r²SCAN+rVV10 run on rhombohedral intermetallic Ru2Ni3Cu2 [R3m] finished: density of states N(E) averaged over approximately EF ± 0.4 eV = 1.010 states/eV per atom, spin polarisation in the vicinity of the Fermi level = -36.31 %, maximum local spin moment = 0.732 μB
PBEsol run on monoclinic intermetallic Sr3PtPd8 [C2/m], neutral Pt on the Pd site (Pt(Pd)) (6-fold site), 36-site supercell finished: density of states N(E) averaged over approximately EF ± 0.4 eV = 0.638 states/eV per atom
HSE06 run on tetragonal LaW2Si2C [P4/mmm], Si-site Al (Al(Si)), site fraction 1/8 finished: density of states N(E) averaged over approximately EF ± 0.4 eV = 0.316 states/eV per atom
HSE06 run on rhombohedral Zr4P3S [R-3m], Zr-site Ta (Ta(Zr)) (next to 6 P), site fraction 1/16 (remark: doubtful: the cells may differ in a second way, such as a distortion that only some of them made, so their differences needn't come from the stated change) finished: density of states N(E) averaged over approximately EF ± 0.4 eV = 0.315 states/eV per atom
r2SCAN run on trigonal TiVInC (titanium vanadium indium carbide) [P-3m1] finished: density of states N(E) averaged over approximately EF ± 0.4 eV = 0.519 states/eV per atom
AM05 run on tetragonal intermetallic Co3Ni4Cu [P4mm] finished: density of states N(E) averaged over approximately EF ± 0.4 eV = 1.220 states/eV per atom, spin polarisation in the vicinity of the Fermi level = -60.62 %, maximum local spin moment = 1.672 μB
r2SCAN run on tetragonal intermetallic V5Pt4Pd [P4/mmm] finished: density of states N(E) averaged over approximately EF ± 0.4 eV = 0.794 states/eV per atom
r2SCAN run on cubic Zr4O (zirconium oxide) [Pm-3m] finished: density of states N(E) averaged over approximately EF ± 0.4 eV = 0.757 states/eV per atom
r2SCAN run on HfV2Ga4 [I4/mmm], neutral Ga vacancy, 28-atom cell finished: density of states N(E) averaged over approximately EF ± 0.4 eV = 0.528 states/eV per atom
r2SCAN run on hexagonal Zr5ZnSb3 (zirconium zinc antimonide) [P63/mcm], neutral Zn on the Zr site (Zn(Zr)) (8-fold site), 36-site supercell finished: density of states N(E) averaged over approximately EF ± 0.4 eV = 0.493 states/eV per atom
HSE06 run on YFeC [P42/mmc], neutral C vacancy, 24-atom cell finished: density of states N(E) averaged over approximately EF ± 0.4 eV = 0.342 states/eV per atom, spin polarisation in the vicinity of the Fermi level = -29.27 %, total spin moment per cell = 19.21 μB, maximum local spin moment = 2.939 μB
HISS run on tetragonal intermetallic Co3PtAl4 [P4/mmm], Al-site Si (Si(Al)), site fraction 1/16 finished: density of states N(E) averaged over approximately EF ± 0.4 eV = 0.195 states/eV per atom
HISS run on Ni3In [P63/mmc] finished: density of states N(E) averaged over approximately EF ± 0.4 eV = 0.278 states/eV per atom, spin polarisation in the vicinity of the Fermi level = -18.52 %, maximum local spin moment = 0.806 μB
r2SCAN run on Y2Ni4AlSi3 [C222], Ge substituting for Si (4-fold site), 1 in 9 finished: density of states N(E) averaged over approximately EF ± 0.4 eV = 0.560 states/eV per atom
HSE06+D3(BJ) run on NbSe2 [P63/mmc], Si substituting for Se (site 2 of 2), 1 in 32 finished: density of states N(E) averaged over approximately EF ± 0.4 eV = 0.457 states/eV per atom
PBEsol run on cubic ZnCu3O4 (zinc copper oxide) [Pm-3m] finished: density of states N(E) averaged over approximately EF ± 0.4 eV = 0.543 states/eV per atom, GH = 48.87 GPa, Hill-averaged Young's modulus = 135.6 GPa, polycrystalline Poisson's ratio ν (Hill average) = 0.388, vL (polycrystal) = 6.099 km/s, transverse elastic wave velocity in the polycrystal = 2.613 km/s
optB88-vdW run on rhombohedral intermetallic Ba2Sr2Ca3 [R-3m], neutral Sr on the Ca site (Sr(Ca)) (next to 2 Ba and 6 Sr), 28-site supercell finished: density of states N(E) averaged over approximately EF ± 0.4 eV = 1.378 states/eV per atom
PBEsol run on cubic intermetallic HfZrV4 [F-43m] finished: density of states N(E) averaged over approximately EF ± 0.4 eV = 1.856 states/eV per atom
vdW-DF-cx run on orthorhombic Cu2ZnSnO4 (copper zinc tin oxide) [Pmm2] finished: density of states N(E) averaged over approximately EF ± 0.4 eV = 0.480 states/eV per atom, maximum local spin moment = 0.002 μB
r2SCAN run on tetragonal Ca2RuPt3Si4 (calcium ruthenium platinum silicide) [P-4m2] finished: density of states N(E) averaged over approximately EF ± 0.4 eV = 0.356 states/eV per atom
optPBE-vdW run on Sr4RuFe3O12 [P4/mmm], neutral O interstitial, 40-atom cell (remark: doubtful: the cells may be in different spin or electronic states, so their differences needn't come from the stated change) finished: density of states N(E) averaged over approximately EF ± 0.4 eV = 0.358 states/eV per atom, spin polarisation in the vicinity of the Fermi level = -12.78 %, total spin moment per cell = 18.83 μB
LDA run on TiN [P-62m] finished: density of states N(E) averaged over approximately EF ± 0.4 eV = 0.687 states/eV per atom
LDA run on tetragonal TaVGe (tantalum vanadium germanide) [P4/nmm], neutral Ge-site vacancy (v(Ge)), 24-site supercell finished: density of states N(E) averaged over approximately EF ± 0.4 eV = 0.642 states/eV per atom
mBEEF run on La2Pt3NiIn2 [P3m1], neutral Ni-on-Pt antisite (next to 3 In, 4 La, 1 Ni and 3 Pt), 32-atom cell finished: density of states N(E) averaged over approximately EF ± 0.4 eV = 0.528 states/eV per atom